First-principles data

## monoclinic Pt2Ni8Ga(110) surface (space group C2/m, no. 12), film 10.4 angstroms in thickness
HSE results
net magnetic moment μ: 0.70 μB/atom

## tetragonal gadolinium niobate
HSE results
net magnetic moment μ: 1.17 μB/atom

## CoV, (110) surface slab, ≈10 Å thick, Co → Cu substitution at the outermost Co sites
GGA-PBEsol results
remark: doubtful
net magnetic moment μ: 0.12 μB/atom

## monoclinic Sc2MnFeCGe2(010) surface (space group Cm, no. 8), film 9.2 angstroms in thickness
DFT-LDA results
net magnetic moment μ: 0.24 μB/atom

## monoclinic SnTaVS6 (space group Cm, no. 8), 2D form, 2-layer stack
rev-vdW-DF2 results
net magnetic moment μ: 0.12 μB/atom

## hexagonal EuCdPb(11-20) surface (space group P6_3mc, no. 186), film 10.0 angstroms in thickness
HSEsol results
net magnetic moment μ: 2.34 μB/atom

## orthorhombic Cr2WPt (space group Ama2, no. 40)
optB86b-vdW results
net magnetic moment μ: 0.18 μB/atom

## L21 ZrCo2Al
HSE12s results
net magnetic moment μ: 0.74 μB/atom
experiment: saturation moment per atom = 0.15 μB (L2_1)

## tetragonal EuPdGe3(100) surface (space group I4mm, no. 107), film 4.4 angstroms in thickness
r²SCAN results
net magnetic moment μ: 1.47 μB/atom

## MnO (space group P-62m)
GGA-PBEsol results
net magnetic moment μ: 1.63 μB/atom

## rhombohedral calcium ruthenium trioxide(11-20) surface (space group R-3c, no. 167), film 11.0 angstroms in thickness
HSE12 results
net magnetic moment μ: 0.40 μB/atom

## tetragonal Cs2NiCl5 (space group I4mm, no. 107)
WC results
net magnetic moment μ: 0.12 μB/atom